* Mg2AlB6 (R-3m): HSE06 density of states within about 0.4 eV of the Fermi level 0.124 states/eV per atom
* Ni₂PdO₄ (Cmmm, No. 65): SevenNet-0 (machine-learned potential) (remark: not the ground state) bulk modulus 152 GPa
* La₃YO₈ (Cm, No. 8): PBEsol shear modulus (Hill average) 53.81 GPa, Young's modulus (Hill average) 142.4 GPa, Poisson's ratio (Hill average) 0.323, longitudinal speed of sound in a polycrystal 5.830 km/s, transverse speed of sound in a polycrystal 2.980 km/s
* AuPt2 (P-3m1), on the lattice of IrPt2: LDA density of states within about 0.2 eV of the Fermi level 1.125 states/eV per atom, mean Fermi velocity 4.386 10⁵ m/s
* Pd₂Ag₂Al (I4/mmm, No. 139): PET-MAD-S 1.6 (machine-learned potential) elastic constant C44 63.07 GPa, Poisson's ratio (Hill average) 0.328, longitudinal speed of sound in a polycrystal 4.212 km/s, transverse speed of sound in a polycrystal 2.131 km/s, elastic Debye temperature 284.6 K
* Ta₄Mo₅ (P3̄m1, No. 164): AM05 volume 16.2 Å³ per atom
* KSr₂InBr₆ (R3, No. 146): r²SCAN+SOC volume 38.9 Å³ per atom
* V₃GaO₆ (R3, No. 146): PBEsol bulk modulus 232 GPa
* ordered Cs₀.₅Rb₀.₅K₀.₇₅Na₀.₂₅S (Fmm2, No. 42): PBEsol longitudinal speed of sound in a polycrystal 3.034 km/s, transverse speed of sound in a polycrystal 1.617 km/s, elastic Debye temperature 168.3 K
* YCu₂Ga₃ (P6/mmm, No. 191): r²SCAN density of states within about 0.2 eV of the Fermi level 0.251 states/eV per atom, Drude plasma energy (mean over directions) 5.159 eV, Drude plasma energy (in the basal plane) 5.213 eV, Drude plasma energy (along c) 5.051 eV, resistivity times mean free path, ρλ (mean over directions) 15.06 10⁻¹⁶ Ω m², resistivity times mean free path, ρλ (in the basal plane) 14.56 10⁻¹⁶ Ω m²
* CdRhPdZn (F4̄3m, No. 216): PBEsol theoretical band gap 0.00 eV
* LaYCuGe (Amm2, No. 38): HSE06 bulk modulus 60 GPa
* NbMo₃CN (Imm2, No. 44): MS-B86bl theoretical band gap 0.00 eV
* ordered Rb₁.₅K₀.₅S (P4̄m2, No. 115): BLYP mean electron mass 0.35 electron masses
* Al₄NAs₂Bi (I4̄, No. 82): PBEsol bulk modulus 80 GPa
* NaYAs2O7 (C2), -2% uniaxial strain along [100]: LDA theoretical smallest direct gap 3.849 eV